Within DFT-r2SCAN, interstitial F in HfO2 in Pca21 (in the lowest form on its migration path) (remark: not checked against measurements) is found to have a V_rel (q = -1, EF = VBM) of 6.4 Å3 and a defect relaxation volume in charge state -1 at EF = E_CBM of 4.6 Å3.

The H interstitial in cubic ZnS (lowest-energy configuration for each charge state) was studied in DFT-r2SCAN (remark: not checked against measurements), where its V_rel (q = -1, EF = VBM) equals 3.5 Å3, its defect relaxation volume in charge state -1 at EF = E_CBM equals -5.9 Å3, its biaxial strain coefficient of the defect formation energy ((001) plane, tensile positive), lowest value over all orientations, charge state -1, Fermi energy at the valence-band edge equals -16 meV/%, its biaxial strain coefficient of the defect formation energy ((001) plane, tensile positive), highest value over all orientations, charge state -1, Fermi energy at the valence-band edge equals -9 meV/%, its strain sensitivity of the defect formation energy under [110] uniaxial tensile stress, signed minimum over orientations (q = -1, Fermi level at VBM) equals -18 meV/% and its maximum strain derivative of the defect formation energy over orientations, uniaxial tension along [110], charge state -1, Fermi level at the VBM equals 9 meV/%.

Hf on Mg's site in MgO in Fm-3m (in its lowest form at each charge) was studied in DD-r2SCAN (remark: not checked against measurements), where its V_rel (q = +1, EF = VBM) equals 8.7 Å3 and its defect relaxation volume in charge state +1 at EF = E_CBM equals 19.1 Å3.

Ni on the Si site in Si₂N₂O in No. 36 (lowest-energy configuration for each charge state) was studied in DD-r2SCAN (remark: not checked against measurements), where its V_rel (q = -2, EF = VBM) equals 14.4 Å3 and its defect relaxation volume in charge state -2 at EF = E_CBM equals -5.9 Å3.

Cu on the In site in zinc-blende InP (lowest-energy configuration for each charge state) was studied in DFT-HSE06, where its relaxation volume of the defect with charge 0 equals -16.4 Å3, its rate of change of formation energy with (001) in-plane biaxial tensile strain at charge 0 equals 66 meV/%, its rate of change of the formation energy with uniaxial-stress tensile strain along [110], q = 0, lowest value over orientations equals 13 meV/% and its strain sensitivity of the defect formation energy under [110] uniaxial tensile stress, signed maximum over orientations (q = 0) equals 52 meV/%.

Interstitial B in TaN in P-6m2 (another low site, B next to 3 N, 1.70 Å from the nearest ideal N site) was studied in DFT-r2SCAN (remark: rough, from a coarse k-mesh), where its Ω_rel equals 5.7 Å3.

Rh on the Si site in zinc-blende SiC (lowest-energy configuration for each charge state) was studied in DD-r2SCAN (remark: not checked against measurements), where its relaxation volume of the defect with charge 0 equals 5.2 Å3, its minimum dE_f/dε over defect orientations for biaxial tensile strain in the (001) plane, charge state 0 equals -111 meV/%, its maximum dE_f/dε over defect orientations for biaxial tensile strain in the (001) plane, charge state 0 equals -83 meV/%, its rate of change of the formation energy with uniaxial-stress tensile strain along [110], q = 0, lowest value over orientations equals -59 meV/% and its strain sensitivity of the defect formation energy under [110] uniaxial tensile stress, signed maximum over orientations (q = 0) equals -44 meV/%.

Within DFT-r2SCAN, In on the Si site in C54 TiSi₂ in No. 70 (remark: not checked against measurements) is found to have an Ω_rel of 11.2 Å3, a rate of change of formation energy with (001) in-plane biaxial tensile strain of -162 meV/% and a dE_f/dε (uniaxial stress ∥ [100], tensile ε > 0) of -79 meV/%.

Within RPBE, an Ag substitutional in body-centered cubic W (remark: the same calculation in PBEsol missed its lab check) is found to have an Ω_rel of 1.4 Å3, a rate of change of formation energy with (110) in-plane biaxial tensile strain of -30 meV/% and a dE_f/dε (uniaxial stress ∥ [100], tensile ε > 0) of -11 meV/%.

Within DFT-r2SCAN, hydrogen trapped by the molybdenum vacancy in Mo₂C in No. 60 (3 Mo and 1 C around the hydrogen atom) (remark: rough, from a coarse k-mesh) is found to have an Ω_rel of -2.5 Å3.

Y on the In site complexed with a vacancy on the In sublattice in bixbyite In₂O₃ in No. 206 (at the lowest point of the migration energy curve) was studied in DFT-PBEsol (remark: a rival form or path lies close; not checked against measurements), where its V_rel (q = -3, EF = VBM) equals 12.0 Å3 and its defect relaxation volume in charge state -3 at EF = E_CBM equals -3.9 Å3.

A Ta substitutional in Si-I (lowest-energy configuration for each charge state) was studied in DFT-r2SCAN, where its relaxation volume of the defect with charge 0 equals 9.9 Å3, its minimum dE_f/dε over defect orientations for biaxial tensile strain in the (001) plane, charge state 0 equals -94 meV/%, its maximum dE_f/dε over defect orientations for biaxial tensile strain in the (001) plane, charge state 0 equals -40 meV/%, its rate of change of the formation energy with uniaxial-stress tensile strain along [110], q = 0, lowest value over orientations equals -44 meV/% and its strain sensitivity of the defect formation energy under [110] uniaxial tensile stress, signed maximum over orientations (q = 0) equals -19 meV/%.